SG4 predicts that a Pb-for-Ga substitution in In2GaP2Sb (Imm2, no. 44) (sublattice concentration 1/5) (remark: doubtful: it includes the strain energy of another functional's geometry) has a substitutional energy of 1.74 eV.
HSE03 predicts that Sn2Ge5 (P1, no. 1) has a mean density of states in a window of roughly ±0.4 eV centred on EF of 0.033 states/eV per atom.
OFR2 gives La4BiAsSe2 (P2/m, no. 10) a mean density of states in a window of roughly ±0.4 eV centred on EF of 0.467 states/eV per atom.
GGA-PBEsol predicts that Cd4SeTeS2 (Amm2) (remark: doubtful: the gap is so narrow that the bands may be inverted) has a directionally averaged hole effective mass (harmonic mean) of 0.158 m_e.
r²SCAN gives a thin (100)-oriented layer of FeCo2Pt (approx. thickness 7 Å, Cu instead of the outermost Fe) a mean density of states in a window of roughly ±0.2 eV centred on EF of 0.694 states/eV per atom, a spin polarization near EF of -65.80 % and a highest spin magnetic moment among all atomic sites of 3.012 μB.
r²SCAN gives the (110) surface of YScRuAg (P4mm) (11.7 Å film) a work function Φ of 3.60 eV.
HSE predicts that BaPb4Se5 (Immm) has a cell parameter a of 4.423 Å, a b of 6.273 Å, a cell parameter along the c axis of 22.20 Å, a D_calc of 7.337 g/cm^3, a mean nearest-neighbor separation of 3.077 Å and a shortest interatomic distance of 3.056 Å.
HSE predicts that a neutral P antisite on the Al site (site 2 of 6) in Al3NP2 (P3m1, no. 156) (36-atom supercell, referenced to the pure elements) (remark: doubtful: it includes the strain energy of another functional's geometry) has a ΔEf of 2.58 eV.